Zr(NEtMe)4 adsorbed on bare Ti(0001) (molecularly adsorbed at 0.64 per nm²) was studied in r2SCAN+rVV10 (remark: may include a change of the slab's magnetic state; the slab's magnetism is unchecked; the slab's magnetism is probably much exaggerated; at best metastable, as a reacted form is lower in r2SCAN+rVV10; some Bader basins are ill defined), where its net atoms-in-molecules (Bader) charge on the adsorbate equals -1.46 e.
OH⁻ attack on a Zr(OH)F2-OZr(OH)3 cluster representing ZrO2 with Zr–O bond rupture in aqueous medium (1 M etchant, +3 explicit H2O, hydrolytic cleavage) was studied in ωB97M-V/SMD//B3LYP-D4 (remark: this method missed its lab check; the metal has fewer neighbors than in many solids, so may react far more easily than its film; the metal may hold too few waters; ωB97M-V's barriers on metals are below measured ones; forms with a further bridge, which can be much lower, were left out), where its gas-phase electronic component of the free-energy barrier at 25 °C equals 29.5 kJ/mol, its ΔΔG‡_solv (continuum model, 25 °C) equals 22.2 kJ/mol, its zero-point energy contribution to the Gibbs free energy of activation at 25 °C equals 5.4 kJ/mol, its thermal contribution to the activation enthalpy (excluding zero-point energy) at 25 °C equals -5.2 kJ/mol and its entropy term (-TΔS) of the free energy barrier at 25 °C equals 10.6 kJ/mol.
the elementary step H2O2* → 2OH* on the Pt(111) surface was studied in optB88-vdW//rev-vdW-DF2 (remark: not checked against measurements), where its energy of reaction with all species adsorbed separately equals -1.61 eV.
Within harmonic transition-state theory on r2SCAN+rVV10//rev-vdW-DF2, the dissociation of adsorbed RhCl(PF3)2 into adsorbed Rh(PF3)2 and Cl on CO-precovered Rh(111) (7.6 CO per nm²) (A = 1.57 nm²) (remark: the same calculation in rev-vdW-DF2 missed its lab check on clean surfaces' barriers; the slab's lower magnetic state isn't used; may be too fast, as any rise to the separated fragments isn't counted) is found to have a log10 k_fwd (s⁻¹) at 200 °C of 11.0, a log10 k_fwd (s⁻¹) at 300 °C of 11.3, a log10 k_fwd (s⁻¹) at 400 °C of 11.5 and a base-10 logarithm of the reaction probability per incident gas molecule at 300 °C, if not blocked by the layer of 0.0.
Within r2SCAN+rVV10, antipolar orthorhombic Pbca HfO2 with a titanium cation fraction of 6.25% (epitaxial constraint: polar phase (001), biaxial strain +2%, orientation of lowest energy for this phase, 1 SQS, Hf30Ti2O64) is found to have a crystal volume per cation-sublattice site of 33.25 Å^3 and an in-plane film stress, averaged over the two in-plane directions (tensile > 0) of 8.0 GPa.
Within harmonic transition-state theory on optB88-vdW//rev-vdW-DF2, the reaction Ru(EtCp)2* → Ru(cyclo[C(CH2CH2)CHCHCHCH])(EtCp)* + H* on Al/Ru-terminated RuAl(110) (remark: the same calculation in rev-vdW-DF2 missed its lab check on barriers) is found to have a log10 k_fwd (s⁻¹) at 200 °C of 5.1, a log10 k_fwd (s⁻¹) at 300 °C of 6.3, a log10 k_fwd (s⁻¹) at 400 °C of 7.2 and a common logarithm of the reaction probability per molecule striking the surface from the gas at 300 °C of -0.2.
The Mn–Ge complex (Mn_Ga–Ge_Ga) in wurtzite GaN [P63mc] (μ_tot(q = +2) = 3 μB, μ_tot(q = +1) = 4 μB) was studied in r2SCAN + one-dimensional multiphonon theory with HSE06 coupling (remark: the pair isn't bound at some charges; such values missed their lab check badly, and real capture can be far faster), where its direct multiphonon-emission cross section for valence-band hole capture at 300 K, q = +1 equals 7.5e-17 cm².
The Sn–As complex (Sn_Ga–As_Ga) in zinc-blende GaAs (charge 0, spin 1/2, about Cs symmetry, nucleus: As with 2 Ga at 2.45 Å and 1 Sn at 2.57 Å, 3.24 Å from the atom with the most spin) was studied in r2SCAN on HSE06 geometries, where its ⁷⁵As nuclear quadrupole coupling constant equals 93.2 MHz and its atomic spin population (Voronoi partitioning) equals 0.025 electrons.
Within r2SCAN+rVV10, a C atom (in C4F2; bonded to F and C, and to 3 Ta of the surface) of reacted hexafluorobutadiene (split into 4 × F (on Ta) and C4F2 (on Ta)) on bare Ta(110) surface (surface coverage 0.81 nm⁻²) (remark: other products may be lower) is found to have a carbon–fluorine bond length of 1.38 Å, a carbon–carbon bond length of 1.42 Å, a smallest r(C–Ta) to a substrate atom of 2.21 Å, a longest C–Ta bond length to the surface of 2.36 Å and a height above the topmost non-hydrogen atom of the adsorbate-free surface of 1.6 Å.
the oxidative addition MoCl4(g) + H2S(g) → MoH(SH)Cl4(g) was studied in ωB97X-D3(BJ) (remark: a species has a lower, rearranged form; the bond is only partly broken in the product), where its interatomic distance of the former S–H bond in the product equals 1.83 Å, its Mayer bond index for the cleaved S-H bond in the product equals 0.24, its length of the newly formed Mo–S bond in the product equals 2.34 Å, its Mayer bond order of the new Mo-S bond in the product equals 1.17, its length of the newly formed Mo–H bond in the product equals 1.64 Å and its Mayer bond order of the new Mo-H bond in the product equals 0.68.
Within r2SCAN on HSE06 geometries, the W–F complex (W_Hf–F_O) in ordered Hf0.5Zr0.5O2 [Pc] (polar orthorhombic phase, Hf and Zr in alternate (001) planes, charge 0, spin 3/2, on the O site with 2 Hf and 1 Zr at a mean 2.11 Å, about C1 symmetry, nucleus: F with 1 W at 2.20 Å, 1 Zr at 2.28 Å, 1 Hf at 2.32 Å and 1 O at 2.52 Å, part of the defect, 2.2 Å from the atom with the most spin) (remark: in a test radical the isotropic part was over 25% off the all-electron value) is found to have an isotropic ¹⁹F hyperfine coupling constant of 29.8 MHz and a ¹⁹F dipolar hyperfine coupling T (A∥ = A_iso + 2T) of 8.15 MHz.
Within HSE, an As vacancy near the interface of pseudomorphic In0.5Ga0.5P on GaAs(001) (7.7 Å into the GaAs from interface 1, at a site bonded to 4 Ga) (remark: one site in one model; the defect moves or rebonds away from this site) is found to have a total spin magnetization in charge state -2 of 1 μ_B, a nearest Ga–Ga spacing across the vacancy for q = -2 of 2.47 Å and a highest Hirshfeld atomic spin density, on Ga, q = -2 of 0.19 μ_B.
an added chlorine atom in amorphous Mo2C (ensemble average over cells, strongest binding site half occupied when equilibrated with ideal Cl2 gas) was studied in r²SCAN (remark: not checked against measurements; a site's energy may be too low, if the glass itself settled; a most stable site has a host atom moved to another place, and a lower one may have been missed; the glass itself settled at a site, which makes this unsure; a learned potential made the glass), where its log10 gas pressure (bar, 25 °C) equals 37.7, its log10 gas pressure (bar, 100 °C) equals 32.1 and its log10 gas pressure (bar, 400 °C) equals 22.0.
Within GGA-PBEsol, hexagonal Co [P63/mmc] (tensile loading in the [2-1-10] direction, uniaxial stress state) is found to have an E (small strain) of 318 GPa.
Within RPBE on rescaled rev-vdW-DF2 geometries, Zn in place of one Si atom 2.6 Å below the Si/Ti-terminated Ti5Si3(0001) surface (remark: the same calculation in rev-vdW-DF2 missed its lab check on pure metals) is found to have a substitution energy E_sub (Zn on the Si site, elemental solid reference states) of 1.68 eV and a segregation energy ΔE_seg referenced to a like site 5.1 Å beneath the surface (negative values favour this site) of -0.10 eV.
The mean spectrum of 8 random O atoms in gallium zinc oxide (amorphous, 1 Ga per 2 Zn) (pristine, quenched model 7, 1 eV broadening, energies calibrated against the measured ZnO peak) was studied in r2SCAN with half a core hole (remark: such values missed their lab check; a learned potential made the glass), where its X-ray absorption onset E_onset at the O K edge (0.25 Mb criterion) equals 532.34 eV, its E_centroid (O K-edge XAS, 528–548 eV) equals 539.01 eV and its O K-edge absorption peak energy (single peak) equals 537.1 eV.
Within r²SCAN, vacancy-mediated Os diffusion in trigonal niobium nitride (Nb2N) [P-31m] (occupying the Nb lattice site, associated with a missing Nb atom) is found to have an osmium Bader net charge in the minimum-energy state of -0.33 e, an Os magnetic moment in the lowest-energy configuration of 0 μ_B, a ΔV_rel (ground state) of -7.2 Å^3 and a d_min(Os-N) in the lowest-energy configuration of 2.06 Å.
Within r2SCAN+rVV10, the reaction Ta-N + H2 → Ta-H + H-N of one molecule with one Ta-N bond in Ta3N5 with an amorphous structure (single site chosen for a low-energy TS and product: bond length 2.2 Å, Ta under attack bound to 6 N, departing N bound to 3 Ta with angles of 94° and 172° to that bond) (remark: a learned potential made the glass) is found to have a ZPE(pre-reaction complex) − ZPE(free molecule) − ZPE(empty glass) of 0.15 eV.
A C atom (bonded to 3 H and C) of intact adsorbed EtOH on fluorinated (001) surface of monoclinic HfO2 with a bridging F coverage of 7.6 nm⁻² (surface coverage 0.95 nm⁻²) was studied in PBEsol ΔSCF on r2SCAN+rVV10 geometries (remark: not checked against measurements; one of several forms of this termination; the surface is metastable, as it has a lower form), where its C 1s core-level shift relative to C bonded to 3 H and C in gas-phase EtOH equals 0.14 eV.
An O atom (bonded to 1 In and 2 Ga at 1.86 to 2.24 Å) in amorphous In-Ga oxide (In:Ga = 3:1) (defect-free, quenched sample 6) was studied in r²SCAN (remark: such values missed their lab check; a learned potential made the glass), where its C_Q (e²qQ/h) of ¹⁷O equals 3.84 MHz and its η_Q equals 0.45.
A Zn atom (bonded to 4 O; 3.08 Å from the defect) at interstitial H (charge -1; as a hydroxyl; nearest metals Zn at 2.4 Å, Zn at 2.6 Å, Zn at 2.7 Å, Zn at 2.9 Å and Zn at 3.0 Å) in indium zinc oxide (amorphous, 1 In per 5 Zn) was studied in r²SCAN (remark: such values missed their lab check; a learned potential made the glass; it may ionize in a larger cell; metals trap two of the electrons, and in HSE06 such forms are almost never as stable as charge +1), where its ⁶⁷Zn NMR quadrupolar coupling parameter C_Q equals -26.5 MHz and its η_Q equals 0.67.
Within r²SCAN, a Zn atom (bonded to 5 O; to 4 O without the defect; 2.62 Å from the defect) (the higher in shift of 2 such) at interstitial H (charge +1; as a hydroxyl; nearest metals Ga at 2.3 Å, Zn at 2.6 Å, Zn at 2.6 Å, Ga at 3.0 Å and Zn at 3.3 Å) in gallium zinc oxide (amorphous, 2 Ga per 1 Zn) (remark: not checked against measurements; a learned potential made the glass; without the cell's charged background, about 0.2 eV higher per unit of positive charge; with the core hole its sign may differ) is found to have a Zn 1s binding energy shift without final-state effects, relative to the Zn average in the defect-free film of 0.63 eV and an initial-state contribution to the Zn 1s binding energy shift, referenced to the same atom with no defect present of 0.09 eV.
Within rev-vdW-DF2, a ZrSSe (S-Zr-Se from the bottom) on SnS2 bilayer sliding from AbC AcB to AbC BaC stacking (stacking listed bottom to top, anions in uppercase, layers strained to a common in-plane lattice constant) (remark: not checked against measurements; sensitive to the choice of valence shells) is found to have an interlayer binding energy in AbC BaC stacking of 18.10 meV Å⁻², an interlayer sliding barrier, starting from the AbC BaC stacking of 23.48 meV per unit cell, a sliding barrier per unit area out of AbC BaC stacking of 1.986 meV Å⁻², an interlayer sliding barrier, starting from the AbC AcB stacking of 7.65 meV per unit cell and an interlayer shear strength τ_s out of AbC BaC stacking of 409 MPa.
Within rev-vdW-DF2, the reaction Ni(CH2CHCH2)(Cp)* → Ni(CH2CHCH2)* + (Cp)* on Ni/Si-terminated NiSi(111) precovered with 4.3 I per nm² (A = 1.16 nm²) (remark: this method missed its lab check on clean surfaces' barriers; the layer rearranges into a higher form than its reference, and a lower one may exist; any barrier to entering the layer is left out; DFT didn't follow the whole path) is found to have a transition-state energy relative to the gas-phase reactant of -0.16 eV.